According to PBEsol, SnGa2NiAg2La3 (No. 44) has a formation enthalpy of -0.51 eV atom⁻¹.
At the PBEsol level, BaIrGa2 (R-3m) shows a formation enthalpy of -0.48 eV atom⁻¹.
At the TM level, beta-copper(I) aluminate (remark: doubtful: it includes the strain energy of another functional's geometry) shows a formation enthalpy of -1.90 eV atom⁻¹.
According to PBEsol, B3Al3As2Sb4 (No. 156) has a formation enthalpy of 0.36 eV atom⁻¹.
At the LAK level, Sn2Sc2O7 (No. 12) shows a formation enthalpy of -2.71 eV atom⁻¹.
At the r2SCAN level, TiMnCl6 (No. 148) shows a formation enthalpy of -1.69 eV atom⁻¹.
According to PBEsol, TaNb2CN2 (P3m1) has a formation enthalpy of -1.03 eV atom⁻¹.
According to PBEsol+SOC, cubic potassium cadmium trifluoride (remark: doubtful: it includes the strain energy of another functional's geometry) has a formation enthalpy of -2.40 eV atom⁻¹.
At the r2SCAN level, Sn5GeSe6 (C2/m) shows a formation enthalpy of -0.36 eV atom⁻¹.
According to RPA@r²SCAN, MgLaNi2Ga2 (P-3m1) has a formation enthalpy of -0.47 eV atom⁻¹.
At the SevenNet-0 (machine-learned potential) level, Al4ZnSb4S (No. 160) shows a formation enthalpy of -0.29 eV atom⁻¹.
At the TM level, Cu2SrGeO4 (No. 121) shows a formation enthalpy of -1.53 eV atom⁻¹.